A free-standing 0.66 nm thick (100) film of Ta (tantalum) [No. 229] (4 monolayers, 300 K, transport along [011]) was studied in PBEsol on rescaled r2SCAN geometries (remark: not checked against measurements), where its ballistic electrical conductance per unit width with a rigid -0.2 eV shift of the Fermi level equals 9.07 G₀/nm, its ballistic electrical conductance per unit width with a rigid -0.1 eV shift of the Fermi level equals 8.47 G₀/nm, its ballistic electrical conductance per unit width with a rigid +0.1 eV shift of the Fermi level equals 8.21 G₀/nm and its ballistic electrical conductance per unit width with a rigid +0.2 eV shift of the Fermi level equals 10.3 G₀/nm.